{"formula": "Nb2PdSi2", "sg": "Immm", "xc": "DFT-r2SCAN", "longest distance from Nb to its first shell of neighbours [Å]": 3.319}
{"formula": "InYFr2I6", "sg": "Fm-3m", "xc": "SOGGA11", "electron effective mass [m_e]": 0.91}